Simulation summary

compound  symmetry  system  method  remark  result
orthorhombic PbZrO₃  -  Al incorporated on the Pb sublattice (Al_Pb), Wyckoff letter h, multiplicity 4, 8-fold coordinated by O, mean bond length 2.73 Å  DD-RSH-CAM  this charge state isn't settled  off-center displacement of Al (charge state -1) 0.71 Å
tetragonal ZrO₂  P4₂/nmc  Al incorporated on the Zr sublattice (Al_Zr)  DD-RSH-CAM  -  off-center displacement of Al (charge state +3) 0.45 Å